Simulation summary

CoZr5 [P4/mmm] (+1.5% shear deformation between [100] and [001]) was studied in HSE, where its calculated energy band gap equals 0.00 eV.
MgBeSbH [P3m1] was studied in r²SCAN, where its volumetric mass density equals 4.176 g cm⁻³, its mean nearest-neighbour distance equals 1.889 Å, its unit-cell parameter a equals 3.942 Å, its cell length c equals 4.611 Å and its average distance from the Mg site to its 3 nearest neighbors equals 2.280 Å.
hexagonal YSi2 (-0.8% strain applied along the [0001] axis) was studied in r²SCAN (remark: without LO-TO splitting), where its highest optical phonon frequency at Γ equals 401 cm⁻¹.
Within SOGGA11, TiSi2C3 [P6_3mc] is found to have a θD from the mean sound velocity of 590.1 K.
Ca2SrF6 [P-31m] (ε_biax = +1.6% in the (0001) plane, all other strains zero) was studied in PET-OMat-S (machine-learned potential), where its min. optical phonon freq. at Γ (imag. as negative) equals 96.49 cm⁻¹.
BiGeSbSe4 [R3m] was studied in r2SCAN+rVV10, where its min. optical phonon freq. at Γ (imag. as negative) equals 36.28 cm⁻¹.
Within optB86b-vdW, SrSbAs [Cmcm] (remark: doubtful: it includes the strain energy of another functional's geometry) is found to have a formation energy of -0.77 eV per atom.
VTi4HfN6 [P3m1] was studied in GGA-PBEsol, where its bulk elastic modulus equals 299 GPa.
Within PET-OMat-S+D3(BJ) (machine-learned potential), LuYLi2SeS3 [Pm] is found to have a bulk elastic modulus of 55 GPa.
Within HSE, ZnAg2GeTe4 [I-4] is found to have a formation energy of -0.28 eV per atom.
Within r²SCAN, In4NP2Sb [P3m1] is found to have a unit-cell parameter a of 4.110 Å, a cell length c of 13.73 Å, a volumetric mass density of 5.432 g cm⁻³ and a mean nearest-neighbour distance of 2.444 Å.
Within r²SCAN, HgLi2SiSe4 [I-4] is found to have a formation energy of -0.84 eV per atom.
Within r2SCAN+SOC, NbTi2Si2 [P4/mbm] is found to have a near-Fermi-level density of states (DOS, window half-width ≈ 0.2 eV) of 0.444 states/eV per atom.
Within mBEEF, Al5PtWTi [Pmm2] is found to have a near-Fermi-level density of states (DOS, window half-width ≈ 0.2 eV) of 0.519 states/eV per atom.
Within SevenNet-0 (machine-learned potential), IrBaAs2 [R-3m] (remark: doubtful: it relaxed to a cell whose proportions differ from the given one's by over 8%) is found to have a bulk elastic modulus of 83 GPa.
InLaTe2 [R3m] (+1% strain applied along the [11-20] axis) was studied in HSE, where its calculated direct gap Eg,dir equals 2.011 eV.